DFT results

* MgGeO2 (P4mm): vdW-DF-cx (remark: without LO-TO splitting) highest Γ-point phonon frequency 621 cm-1
* Pd₈In₃Sn (No. 187): LAK DOS within ~0.4 eV of E_F 0.393 states/eV per atom